In₃Al₂P₄As(010) surface (space group Imm2), 8.1 Å film
functional: HSE06
ionization energy: 5.6 eV

HfTiS₄(100) surface (space group P2₁), 11.6 Å film
functional: HSE12
ionization energy: 6.8 eV

Y₂NiF₈(110) surface (space group C2/m), 11.0 Å film
functional: r²SCAN+rVV10
ionization energy: 5.4 eV

ZnSeF (space group C2), (100) surface, 17.0 Å film
functional: r2SCAN
ionization energy: 6.0 eV

RbAgH2Br4 (space group I222), (100) surface, 9.2 Å film
functional: PBEsol
ionization energy: 5.6 eV

Cd₂HgSeTe₂(010) surface (space group Cm), 9.0 Å film
functional: LDA
ionization energy: 5.5 eV

RbAgS₃(001) surface (space group C2/c), 14.0 Å film
functional: PBEsol
ionization energy: 4.6 eV

BeHg₅Te₆(010) surface (space group Cm), 13.5 Å film
functional: PBEsol
ionization energy: 4.9 eV

In₂S₂Se(001) surface (space group C2/c), 14.9 Å film
functional: LDA
ionization energy: 6.4 eV

MgCuP(110) surface (space group F-43m), 10.2 Å film
functional: HSE06
ionization energy: 4.2 eV

Pb₂Sn₄S₃Se₃(110) surface (space group P2/m), 7.2 Å film
functional: PBEsol
ionization energy: 4.9 eV

Ag3TeSe4 (space group Pmn21), (110) surface, 11.0 Å film
functional: mBEEF
ionization energy: 5.7 eV

CuInS₂(010) surface (space group Pna2₁), 11.6 Å film
functional: PBEsol
ionization energy: 5.1 eV
experiment: CuInS2 (I-42d): ionisation energy = 5.05 eV

PtS₂(001) surface (space group Fd-3m), 12.5 Å film
functional: HSE06
ionization energy: 6.1 eV

LiBaP(11-20) surface (space group P6₃/mmc), 11.2 Å film
functional: r2SCAN
ionization energy: 3.1 eV

tetragonal YNbO₄(001) surface (space group I4₁/a), 5.4 Å film
functional: HSE12
ionization energy: 8.7 eV